[PET-OMAD-S (machine-learned potential)] As2 In7 P5 (No. 119): incompressibility = 62 GPa